Computed values

When the (001) surface of LaBiF₆ (Amm2) is calculated with r2SCAN+rVV10, the E_surf is 0.66 J m⁻².

When AgGa₂Te₃I (P1) is calculated with hybrid DFT (HSE06), the computed band-gap energy is 2.07 eV.

We ran DFT (r2SCAN) on Ti₂CoNi (Fm-3m) and found that its formation energy from the elements is -0.36 eV/atom.

When CaNi₂F₆ (P-31m) is calculated with r2SCAN+U, the K0 is 88 GPa.

When K2Cd3SnAs4 (Cm) is calculated with r2SCAN+rVV10, the K0 is 35 GPa.

We ran DFT (r2SCAN) on the (211) surface of Ti4Os3Be (Im-3m) and found that its E_surf is 3.12 J m⁻².

When alpha-magnesium sulphate is calculated with DFT (r2SCAN), the net spin moment is 0.00 μB/atom.

We ran DFT (r2SCAN) on the (101) surface of Hf₂Ga (I4/mcm) and found that its vacuum work function is 3.72 eV.

We ran hybrid DFT (HSE06) on RbCaI3 (Pnma) and found that its computed minimum direct energy gap is 4.64 eV.

We ran DFT (r2SCAN) on hexagonal BaAl2O4 (P63) and found that its shear elastic modulus is 42 GPa and its modulus of elasticity in tension is 109 GPa.

We ran DFT (r2SCAN) on the (150) surface of Ti2ZnN (Cmcm) and found that its vacuum work function is 3.72 eV.

We ran AFQMC on cohesion (with the RPA's size correction) on Li2SiO3 (Cmc21) and found that its AFQMC cohesive energy is 5.50 eV/atom and its proportion of the cohesion energy arising from correlation effects is 30 %.